Calculated properties

Within PBEsol, a single Co adatom at a B step (with a triangular microfacet) of Zr(0001) (remark: the same calculation in r2SCAN+rVV10 missed its lab check on barriers; a lower route may have been missed; relaxed in another spin state, of nearly the same energy; functionals disagree on its spin) is found to have a step-edge exchange barrier for downward transport, referenced to the adatom at the upper edge of 0.275 eV.